DFT results

With r²SCAN+rVV10, we obtain for a cluster of 3 iron atoms on the tungsten (110) surface with half a monolayer of oxygen ordered (2×1) in threefold hollow sites (lowest-energy motif found, surface reactions not excluded) (remark: this method missed its lab check; it reacts with the surface, and a lower structure may well be missing) an island binding energy per atom with respect to well-separated adatoms (> 0 if bound) of 0.47 eV, an E/atom above the bulk metal of 0.89 eV and a binding energy per atom relative to free atoms (positive = bound) of 4.00 eV.

With r²SCAN+rVV10//rev-vdW-DF2, we obtain for N2* → 2 N* on the Si-terminated (110) surface of Mo5Si3 (remark: the same calculation in rev-vdW-DF2 missed its lab check) an intrinsic activation energy of the surface step, from the adsorbed reactant of 1.35 eV and a TS energy vs. gas-phase reactant of 0.84 eV.